According to HSE06+SOC, holes in orthorhombic cesium lutetium cadmium telluride (CsLuCdTe3) in No. 63 has a thermoelectric power at 900 K and a carrier density of 1e+18 cm⁻³ of 574 μV/K, a thermoelectric power at 900 K and a carrier density of 1e+19 cm⁻³ of 377 μV/K, a thermoelectric power at 900 K and a carrier density of 1e+20 cm⁻³ of 193 μV/K and a thermoelectric power at 900 K and a carrier density of 1e+21 cm⁻³ of 59 μV/K.